Simulation summary

compound  symmetry  case  method  remark  work function [eV]
InPtSr  P-62m  (10-10) surface plane, 19.7 Å thick layer  r²SCAN+SOC  -  2.51
In$_2$Hf$_5$  C2/m  (100) surface plane, 12.6 Å thick layer  HSE12s  -  3.67
VCu$_2$S$_4$  P-42m  two-dimensional structure, number of layers: 2  HSE06+D3(BJ)  -  6.42
TiZr$_2$Te$_6$  C2/m  two-dimensional structure, number of layers: 2  LDA  -  5.20
CuAgBa$_2$  R3m  (11-20) surface plane, 4.6 Å thick layer  r2SCAN  -  2.59
AlOsMoLi  F-43m  (110) surface plane, 6.4 Å thick layer  PBEsol  -  4.15
CuPt$_5$W$_4$  P4/mmm  (101) surface plane, 10.8 Å thick layer  LDA  -  4.78
SnSi$_3$C  Imm2  (010) surface plane, 3.8 Å thick layer  PBEsol  doubtful  4.42
Mo$_5$WNb$_4$  P4/mmm  (110) surface plane, 4.5 Å thick layer  HSE06  -  4.44
CuPd$_8$  -  (110)-oriented slab, t$_{film}$ ≈ 12 Å, surface ∥ parent {100}_cubic  mBEEF  -  5.06
Sn$_3$Ge$_4$C  P3m1  (11-20) surface plane, 4.0 Å thick layer  PBEsol  -  4.40
CoPdSi4  R-3m  (11-20) surface, 7.7 Å film  PBEsol  -  4.98